Li2UN2 in P-3m1
functional: SCAN+rVV10
density of states within about 0.4 eV of the Fermi level: 0.769 states/eV per atom
spin polarisation near the Fermi level: 92.32 %
largest spin moment on one atom: 1.956 μB

MoV2TiN4 in P3m1, neutral molybdenum vacancy (Vac_Mo), 32-atom simulation cell
functional: PBEsol
density of states within about 0.4 eV of the Fermi level: 0.487 states/eV per atom

NbSi7C8 in P-4m2, aluminum substitutional on silicon (Al_Si) (site 3 of 3), substituted fraction x = 1/14
functional: PBEsol
density of states within about 0.4 eV of the Fermi level: 0.212 states/eV per atom

Cu5Co3 in R-3m, palladium substitutional on copper (Pd_Cu) (next to 6 Co and 6 Cu), dopant: Pd, 5%
functional: PBEsol
density of states within about 0.4 eV of the Fermi level: 0.849 states/eV per atom
spin polarisation near the Fermi level: -57.06 %
net spin moment of the cell: 19.55 μB
largest spin moment on one atom: 1.688 μB